Computed values

Crystal	Space group	Functional	Mean atomic volume [A^3/atom]
GaInZn4O7	P63/mmc	MACE-MPA-0 (machine-learned potential)	12.3
Ta4W2Ru3	P-3m1	MS0	15.8